HSE06 predicts that a neutral platinum monovacancy (VPt) (site 1 of 3) in tetragonal Ca$_{2}$Pt$_{4}$Si$_{3}$Zn (P-4m2) (40-atom simulation cell, with respect to the elemental phases) (remark: doubtful: it includes the strain energy of another functional's geometry) has a defect formation energy of 1.85 eV.
LDA predicts that a neutral zinc self-interstitial (Zn$_{i}$) in orthorhombic BaGaZn (Pnma) (24-atom simulation cell, with respect to the elemental phases) (remark: doubtful: it includes the strain energy of another functional's geometry) has a defect formation energy of 0.51 eV.
MACE-MPA-0+D3(BJ) (machine-learned potential) gives neutral sulfur on the tin site (SSn) in rhombohedral PtS$_{8}$Sn$_{3}$ (R-3m) (24-atom simulation cell, with respect to the elemental phases) a defect formation energy of 3.00 eV.
HSE06 predicts that a neutral iridium self-interstitial (Ir$_{i}$) in trigonal IrSc$_{3}$Te$_{2}$Y$_{3}$ (P31m) (27-atom simulation cell, with respect to the elemental phases) (remark: doubtful: it includes the strain energy of another functional's geometry) has a defect formation energy of -0.29 eV.
SevenNet-l3i5 (machine-learned potential) gives a neutral sulfur monovacancy (VS) in rhombohedral BaMgO$_{8}$S$_{2}$ (R-3) (48-atom simulation cell, with respect to the elemental phases) a defect formation energy of 13.55 eV.
PBEsol gives a neutral indium monovacancy (VIn) (site 2 of 2) in tetragonal In$_{3}$N$_{6}$Sc$_{2}$Y (P4/mmm) (48-atom simulation cell, with respect to the elemental phases) (remark: doubtful) a defect formation energy of 4.31 eV.
PET-OMAD-S (machine-learned potential) gives a neutral Pb interstitial in PbO (I4/m) (24-atom cell, Pb-rich) (remark: doubtful: it includes the strain energy of another functional's geometry) a defect formation energy of 1.33 eV.
r2SCAN gives a neutral La vacancy (site 2 of 2) in CaLa2Se4 (P2/m) (28-atom cell, from the pure elements) a defect formation energy of 9.30 eV.
r2SCAN predicts that a neutral gallium monovacancy (VGa) (next to 3 N and 1 P) in triclinic Al$_{3}$Ga$_{2}$N$_{2}$P$_{3}$ (P1) (30-atom simulation cell, with respect to the elemental phases) has a defect formation energy of 4.44 eV.
r2SCAN predicts that a neutral nickel monovacancy (VNi) in beta-NiO$_{4}$U (24-atom simulation cell, with respect to the elemental phases) has a defect formation energy of 4.25 eV.
PBEsol predicts that a neutral sodium monovacancy (VNa) in rhombohedral BiF$_{6}$Na (R-3) (32-atom simulation cell, with respect to the elemental phases) (remark: doubtful: it relaxed to a cell whose proportions differ from the given one's by over 8%) has a defect formation energy of 7.62 eV.
rev-vdW-DF2 predicts that a neutral palladium monovacancy (VPd) (site 3 of 3) in tetragonal Ca$_{4}$Pd$_{3}$Rh (P4/mmm) (32-atom simulation cell, with respect to the elemental phases) (remark: doubtful: it includes the strain energy of another functional's geometry) has a defect formation energy of 1.03 eV.
r2SCAN predicts that neutral iron on the titanium site (FeTi) in tetragonal B$_{2}$FeRh$_{5}$Ti$_{2}$ (P4/mbm) (40-atom simulation cell, with respect to the elemental phases) has a defect formation energy of 1.70 eV.
MACE-MPA-0 (machine-learned potential) gives a neutral calcium self-interstitial (Ca$_{i}$) in triclinic Au$_{8}$Ca$_{2}$Sn (P-1) (33-atom simulation cell, with respect to the elemental phases) (remark: doubtful: the cell, or its vacuum, may be too small for this result) a defect formation energy of -1.24 eV.
PET-OMat-S (machine-learned potential) predicts that neutral strontium on the sodium site (SrNa) in monoclinic NaO$_{6}$RuSr$_{2}$ (P2$_{1}$/c) (40-atom simulation cell, with respect to the elemental phases) has a defect formation energy of -2.72 eV.
HSE06 predicts that neutral aluminum on the yttrium site (AlY) (next to 1 Al and 7 Zn) in orthorhombic AlY$_{6}$Zn$_{5}$ (Cmmm) (36-atom simulation cell, with respect to the elemental phases) (remark: doubtful: it includes the strain energy of another functional's geometry) has a defect formation energy of 0.74 eV.